Computed values

## Al3PdHf2 (P63/mmc), (11-22)-oriented surface
r2SCAN meta-GGA results
γ_surf: 2.0 J/m²